DFT results

formula & case & theory & remark & mean position of the majority-spin W d resonance in the conduction band with respect to the valence band top [eV] & E$_{min}$(W d, majority spin, CB) − E$_{VBM}$ [eV] & top of the spin-majority W d-derived band in the CB, measured from the VBM [eV] & occupation of the majority-spin W d level in the conduction band [%] & fraction on W of the W d level in the majority-spin conduction band [%] \\
\hline
InGaZnO4 (R3m) with W on 4% of the In sites (4.9×10²⁰ cm⁻³) & crystal with Ga and Zn in separate layers, periodic array of neutral dopants, at the undoped r2SCAN lattice, site symmetry 3m, no spin-orbit coupling & TASK on r2SCAN geometries & not checked against measurements; dopant states pin the Fermi level, so the carrier count is an estimate & 2.94 & 2.62 & 3.04 & 88 & 75 \\